Relaxed structures from a DFT study of the etch step (*Br)(*P)InBr2 → the surface without it + InBr3(g) (InBr3 leaving; once the site has reacted with 3 Br2) on bare InP(110)

They can include metastable forms and reference structures, such as a clean host or a free molecule. Learned potentials proposed many of the starting structures, and made any amorphous part.

A slab (Br4In30P30), relaxed in r2SCAN+rVV10 with the first 24 atoms held:
64
Lattice="12.4857 0 0 0 11.7716 0 0 0 25" pbc="T T F"
P 2.082 1.655 6
P 6.243 1.657 6.001
P 10.404 1.655 6
P 2.081 7.543 6.002
P 6.243 7.545 6.001
P 10.405 7.543 6.002
In 0 0.414 6.651
In 4.163 0.413 6.651
In 8.323 0.413 6.651
In 0 6.3 6.651
In 4.162 6.301 6.651
In 8.323 6.301 6.651
In 2.083 2.927 8.23
In 6.243 2.928 8.231
In 10.403 2.927 8.23
In 2.08 8.813 8.234
In 6.243 8.815 8.232
In 10.406 8.813 8.234
P 0 4.403 8.308
P 4.162 4.407 8.311
P 8.323 4.407 8.311
P 0 10.293 8.313
P 4.161 10.292 8.313
P 8.325 10.292 8.313
P 2.104 1.43 10.325
P 6.221 1.43 10.324
P 10.405 1.477 10.385
In 0.024 5.924 10.373
In 8.299 5.932 10.372
In 4.164 5.954 10.378
P 10.406 7.39 10.377
P 2.089 7.457 10.439
P 6.234 7.462 10.441
In 8.331 11.753 10.402
In 12.48 11.755 10.402
In 4.162 11.648 10.489
In 2.121 2.969 12.324
In 6.204 2.969 12.322
P 0.006 4.376 12.401
P 8.318 4.375 12.397
In 10.405 2.924 12.502
P 4.162 4.451 12.473
P 0.017 10.226 12.468
P 8.308 10.224 12.468
In 10.407 8.73 12.572
In 2.248 8.906 12.637
In 6.076 8.906 12.646
P 4.161 10.592 12.767
In 8.504 0.295 14.115
In 12.305 0.298 14.114
In 0.038 6.217 14.118
In 8.279 6.21 14.116
In 4.158 6.305 14.215
P 1.996 1.595 14.534
P 6.327 1.594 14.532
P 10.403 1.72 14.828
P 10.401 7.414 14.765
P 2.056 7.516 14.8
P 6.265 7.513 14.802
In 4.162 0.692 15.719
Br 1.276 3.268 15.87
Br 7.047 3.263 15.872
Br 4.17 10.077 16.426
Br 4.157 2.037 17.837

A slab (Br6In30P30), relaxed in r2SCAN+rVV10 with the first 24 atoms held:
66
Lattice="12.4857 0 0 0 11.7716 0 0 0 25" pbc="T T F"
P 2.082 1.655 6
P 6.243 1.657 6.001
P 10.404 1.655 6
P 2.081 7.543 6.002
P 6.243 7.545 6.001
P 10.405 7.543 6.002
In 0 0.414 6.651
In 4.163 0.413 6.651
In 8.323 0.413 6.651
In 0 6.3 6.651
In 4.162 6.301 6.651
In 8.323 6.301 6.651
In 2.083 2.927 8.23
In 6.243 2.928 8.231
In 10.403 2.927 8.23
In 2.08 8.813 8.234
In 6.243 8.815 8.232
In 10.406 8.813 8.234
P 0 4.403 8.308
P 4.162 4.407 8.311
P 8.323 4.407 8.311
P 0 10.293 8.313
P 4.161 10.292 8.313
P 8.325 10.292 8.313
In 4.168 0.035 10.391
P 2.064 1.471 10.394
P 6.263 1.48 10.394
P 10.399 1.484 10.381
In 4.168 5.91 10.394
In 8.364 5.928 10.361
In 12.439 5.924 10.356
P 2.064 7.37 10.356
P 6.26 7.381 10.365
P 10.405 7.464 10.419
In 8.346 11.733 10.439
In 12.456 11.744 10.419
P 4.182 10.069 12.287
In 6.255 3.05 12.402
In 2.064 3.067 12.377
P 8.362 4.436 12.397
P 12.422 4.415 12.375
In 10.377 2.876 12.54
P 4.16 4.468 12.483
P 0.022 10.26 12.519
P 8.307 10.32 12.545
In 2.042 8.655 12.574
In 6.344 8.674 12.589
In 10.366 8.77 12.684
In 12.309 0.326 14.2
In 0.015 6.152 14.205
In 8.29 6.164 14.249
Br 4.177 11.117 14.299
In 4.163 6.172 14.405
In 8.45 0.064 14.604
P 1.863 1.922 14.726
P 6.477 1.915 14.728
P 10.371 1.712 14.823
P 2.048 7.498 14.806
P 6.255 7.51 14.823
P 10.409 7.403 14.853
In 4.196 2.082 15.934
Br 0.758 3.514 15.91
Br 7.571 3.518 15.921
Br 8.189 10.425 16.646
Br 4.151 4.593 16.69
Br 4.051 0.611 17.919

A slab (Br6In30P30), relaxed in r2SCAN+rVV10 with the first 24 atoms held:
66
Lattice="12.4857 0 0 0 11.7716 0 0 0 25" pbc="T T F"
P 2.082 1.655 6
P 6.243 1.657 6.001
P 10.404 1.655 6
P 2.081 7.543 6.002
P 6.243 7.545 6.001
P 10.405 7.543 6.002
In 0 0.414 6.651
In 4.163 0.413 6.651
In 8.323 0.413 6.651
In 0 6.3 6.651
In 4.162 6.301 6.651
In 8.323 6.301 6.651
In 2.083 2.927 8.23
In 6.243 2.928 8.231
In 10.403 2.927 8.23
In 2.08 8.813 8.234
In 6.243 8.815 8.232
In 10.406 8.813 8.234
P 0 4.403 8.308
P 4.162 4.407 8.311
P 8.323 4.407 8.311
P 0 10.293 8.313
P 4.161 10.292 8.313
P 8.325 10.292 8.313
In 4.168 0.05 10.332
P 2.065 1.479 10.415
P 6.263 1.486 10.396
P 10.402 1.49 10.387
In 4.166 5.915 10.392
In 8.35 5.935 10.362
In 12.457 5.916 10.369
P 2.067 7.394 10.388
P 6.253 7.404 10.383
P 10.407 7.456 10.427
In 8.344 11.74 10.427
In 12.454 11.741 10.436
P 4.14 10.111 12.219
In 2.138 3.038 12.438
P 8.356 4.409 12.364
P 12.48 4.394 12.392
In 10.408 2.9 12.546
In 6.277 2.961 12.491
P 4.215 4.459 12.49
In 1.98 8.739 12.598
In 6.308 8.743 12.592
P 8.318 10.329 12.571
P 12.459 10.324 12.557
In 10.396 8.767 12.694
Br 4.155 11.637 13.89
In 8.309 0.496 14.209
In 0.016 6.135 14.22
In 8.285 6.092 14.23
In 4.166 6.337 14.2
In 12.288 0.277 14.42
P 10.339 1.766 14.836
P 1.816 1.916 14.823
P 6.268 1.885 14.843
P 2.049 7.512 14.819
P 6.28 7.526 14.814
P 10.39 7.374 14.85
Br 0.78 3.636 15.934
Br 7.342 3.644 15.926
Br 0.459 10.715 16.672
In 2.527 0.619 17.015
Br 4.487 10.911 17.343
Br 2.109 2.034 18.994

A slab (Br3In29P30), relaxed in r2SCAN+rVV10 with the first 24 atoms held:
62
Lattice="12.4857 0 0 0 11.7716 0 0 0 25" pbc="T T F"
P 2.082 1.655 6
P 6.243 1.657 6.001
P 10.404 1.655 6
P 2.081 7.543 6.002
P 6.243 7.545 6.001
P 10.405 7.543 6.002
In 0 0.414 6.651
In 4.163 0.413 6.651
In 8.323 0.413 6.651
In 0 6.3 6.651
In 4.162 6.301 6.651
In 8.323 6.301 6.651
In 2.083 2.927 8.23
In 6.243 2.928 8.231
In 10.403 2.927 8.23
In 2.08 8.813 8.234
In 6.243 8.815 8.232
In 10.406 8.813 8.234
P 0 4.403 8.308
P 4.162 4.407 8.311
P 8.323 4.407 8.311
P 0 10.293 8.313
P 4.161 10.292 8.313
P 8.325 10.292 8.313
In 4.163 0.038 10.362
P 2.067 1.481 10.399
P 6.259 1.481 10.399
P 10.405 1.489 10.386
In 4.162 5.897 10.4
In 8.351 5.938 10.359
In 12.457 5.936 10.355
P 2.075 7.394 10.379
P 6.247 7.397 10.38
P 10.405 7.463 10.428
In 8.345 11.74 10.422
In 12.466 11.742 10.421
P 4.161 10.119 12.283
P 8.327 4.411 12.36
P 12.482 4.41 12.357
In 2.076 2.96 12.492
In 6.248 2.957 12.494
In 10.404 2.951 12.513
P 4.163 4.421 12.48
In 2.004 8.728 12.584
In 6.32 8.73 12.586
P 8.335 10.315 12.561
P 12.476 10.316 12.56
In 10.406 8.755 12.705
Br 4.156 11.491 14.083
In 8.375 0.503 14.164
In 12.432 0.504 14.162
In 0.034 6.081 14.235
In 8.294 6.086 14.235
In 4.163 6.304 14.175
P 10.404 1.776 14.806
P 1.994 1.863 14.839
P 6.328 1.861 14.841
P 2.053 7.497 14.802
P 6.273 7.499 14.804
P 10.408 7.347 14.855
Br 0.919 3.634 15.921
Br 7.402 3.629 15.924
